Computed values

With optB86b-vdW on r2SCAN geometries, we obtain for vacancy-mediated migration of Au in NiAl (nickel monoaluminide) (Pm3̄m) (at a Ni lattice site with a paired Ni vacancy, rich limits bounded by the pure elements or by spontaneously forming vacancies, no competing compounds included) (remark: the same calculation in r2SCAN missed its lab check; an upper bound; diffusion in real samples may be far faster) a Ni-rich activation energy for diffusion via equilibrium vacancies of 3.45 eV and an Al-rich activation energy for diffusion via equilibrium vacancies of 2.39 eV.
With DFT (r2SCAN), we obtain for Si migration by the vacancy mechanism in Cu (Fm-3m) (on Cu's site, paired with a vacancy of Cu) (remark: this method missed its lab check on differences between solutes) a diffusion activation energy at the equilibrium vacancy concentration of 1.79 eV and an activation energy of diffusion at a fixed vacancy concentration of 0.63 eV.